First-principles data

Crystal  Space group  System  Method  Remark  Phonon thermal conductivity at 300 K and a defect density of 1 × 10¹⁷ cm⁻³ [W/(m K)]  kL (300 K, defect conc. 1e18 cm⁻³) [W/(m K)]  Phonon thermal conductivity at 300 K and a defect density of 1 × 10¹⁹ cm⁻³ [W/(m K)]  κph (T = 300 K, N_def = 1 × 10²⁰ cm⁻³) [W/(m K)]  Lattice thermal conductivity at 300 K for a defect concentration of 1 × 10²¹ cm⁻³ [W/(m K)]
4H-silicon carbide  P6_3mc  Mg at the Si position, 4H, Si(k) site, q = -2, free-carrier scattering neglected, directionally averaged  r²SCAN + T-matrix and Boltzmann transport  this method missed its lab check on dopants that give free carriers; the defect's scattering is probably a little low  428  425  399  298  156